Crystal; Symmetry; Functional; Remark; Result
La2Au6Sn; P-3m1, no. 164; r²SCAN; -; "average QTAIM atomic volume of La 21.4 Å³; average QTAIM atomic volume of Au 23.5 Å³; average QTAIM atomic volume of Sn 20.1 Å³"
WCr4Ir; F-43m, no. 216; r²SCAN; metallic, and in good metals electrons carry most of the heat; "B/G ratio 2.57; longitudinal speed of sound 5.72 km s⁻¹; transverse sound velocity 2.89 km s⁻¹; average sound velocity 3.25 km s⁻¹; Debye temperature θD 416 K; minimum lattice contribution to the thermal conductivity 1.2 W m⁻¹ K⁻¹"
CuSb(PO4)2; P21/m; r²SCAN; -; "energy above the convex hull 105 meV atom⁻¹; cohesive energy per atom 4.79 eV atom⁻¹; mass density 4.22 g/cc; spin-orbit-corrected formation energy per atom -1.793 eV atom⁻¹"
LaAgAl3; Cmcm, no. 63; r²SCAN; -; "unscreened Drude ħω_p 4.30 eV; lowest unscreened intraband plasma energy over electric-field directions 3.90 eV; energy of the lowest plasmon mode 12.89 eV; Q_LSP (−ε′/ε″) at 633 nm 0.09; solar absorptance at zero transmittance 40 %; luminous transmittance of a 10 nm thick film 22 %"
Y7AuSe5; Cmcm, no. 63; r²SCAN+rVV10; -; N(EF) including spin-orbit coupling 0.53 per eV per atom
La2Pd6P3; P-62m, no. 189; r²SCAN; -; "zz component of the La electric-field-gradient tensor in its principal axis system 3.01 ×10²¹ V/m²; EFG asymmetry parameter η at the La site 0.00; magnitude of the La quadrupole coupling constant 15.0 MHz; highest ν_NQR(La) 3.21 MHz; zz component of the P electric-field-gradient tensor in its principal axis system 0.93 ×10²¹ V/m²; EFG asymmetry parameter η at the P site 0.32"
SrAg2TeSe; P3m1, no. 156; r²SCAN+rVV10; -; "band gap pressure coefficient 26.8 meV/GPa; calculated derivative of the band gap with respect to ln V -1.36 eV; calculated derivative of the smallest direct gap with respect to ln V -1.36 eV; bulk modulus B 50.5 GPa"
HfFe6Ge6; P6/mmm, no. 191; r²SCAN; -; "C11 275 GPa; C12 80.4 GPa; C13 69.1 GPa; C33 317 GPa; C44 69.4 GPa"